Computed values

1. a free-standing (111) film of 8 cation layers cut from polar orthorhombic (Pca21) HfO2, polar axis c, with 4 H2O taken up on each face per 45 Å² cell: r2SCAN+rVV10 (remark: not checked against measurements; some molecules are loosely bound and turn easily; sensitive to the arrangement of H) vacuum level difference between the polar faces (positive minus negative) -3.19 eV, ionization potential change ΔI compared with the bare slab (bulk valence band top to vacuum level, both faces averaged) -1.54 eV
2. a free-standing (101) film of 8 cation layers cut from polar orthorhombic (Pca21) ZrO2, polar axis c, with 2 H2O taken up on each face and 1 × (H⁺ taken off on the positive face and H⁺ added on the negative face) per 37 Å² cell: PBEsol on r2SCAN+rVV10 geometries (remark: not checked against measurements; sensitive to the arrangement of H) vacuum level difference between the polar faces (positive minus negative) 0.92 eV